Formula & Space group & Method & Mean formation energy of a set of vacancies [eV] \\
\hline
Zr$_{2}$NbSi$_{2}$ & Cmmm & r2SCAN & 2.89 \\
ScTi$_{2}$Ru$_{3}$ & Cmmm & r2SCAN & 2.64 \\